Computed values

elemental silicon-I, complex formed by a N substitutional and O in an interstitial position, charge 0, spin 1/2, about C1 symmetry, nucleus: Si with 4 Si at 2.35 to 2.36 Å, 5.84 Å from the atom with the most spin by DD-PBE0 on HSE06 geometries (remark: the isotropic part lacks core polarization) → isotropic ²⁹Si hyperfine coupling a -19.4 MHz, axial ²⁹Si hyperfine coupling b (A∥ = a + 2b) -2.09 MHz
alpha-quartz silicon dioxide (#154), Cu-for-Si substitution, charge -2, spin 1/2, about C2 symmetry, nucleus: Si with 4 O at 1.59 to 1.62 Å, 5.94 Å from the atom with the most spin, mean of 2 alike by DD-PBE0 on HSE06 geometries (remark: the isotropic part lacks core polarization) → isotropic ²⁹Si hyperfine coupling a -0.37 MHz, axial ²⁹Si hyperfine coupling b (A∥ = a + 2b) -0.10 MHz
4H-carborundum, complex formed by an O-for-C substitution and a P-for-Si substitution, 4H polytype, charge +2, spin 1/2, on the hexagonal site of C and the quasi-cubic site of Si, about Cs symmetry, nucleus: Si with 4 C at 1.86 to 1.91 Å, 2.9 Å from the atom with the most spin, mean of 2 alike by PBEsol on HSE06 geometries (remark: the isotropic part lacks core polarization) → isotropic ²⁹Si hyperfine coupling a -36.6 MHz, axial ²⁹Si hyperfine coupling b (A∥ = a + 2b) -3.88 MHz
β-trisilicon tetranitride, S-for-N substitution, charge -2, spin 1/2, on the N site with 3 Si at a mean 1.74 Å, about C1 symmetry, nucleus: Si with 3 N at 1.80 to 1.87 Å, 1 S at 2.22 Å and 1 Si at 2.44 Å, 2.87 Å from the atom with the most spin by r²SCAN on HSE06 geometries (remark: this charge is never the stable one; the isotropic part lacks core polarization) → isotropic ²⁹Si hyperfine coupling a -70.8 MHz, axial ²⁹Si hyperfine coupling b (A∥ = a + 2b) -11.1 MHz
zinc-blende Si0.5Ge0.5 (#216), Cu-for-Si substitution, an ordered alloy, charge 0, spin 1/2, about Cs symmetry, nucleus: Si with 4 Ge at 2.39 to 2.41 Å, 6.04 Å from the atom with the most spin, mean of 2 alike by r²SCAN on HSE06 geometries (remark: not the lowest state that a search found; not HSE06's ground state; probably depends on the cell's size; a mean over unlike nuclei or directions; sensitive to the k-mesh; rough, as it's sensitive to the k-mesh; the isotropic part lacks core polarization) → isotropic ²⁹Si hyperfine coupling a -12.8 MHz, axial ²⁹Si hyperfine coupling b (A∥ = a + 2b) -3.17 MHz
sinoite (disilicon dinitride oxide), oxygen divacancy, charge -1, spin 1/2, about Cs symmetry, nucleus: Si with 1 O at 1.64 Å and 3 N at 1.72 to 1.73 Å, 3.07 Å from the atom with the most spin, mean of 2 alike by PBEsol on HSE06 geometries (remark: the isotropic part lacks core polarization) → isotropic ²⁹Si hyperfine coupling a -62.5 MHz, axial ²⁹Si hyperfine coupling b (A∥ = a + 2b) -2.30 MHz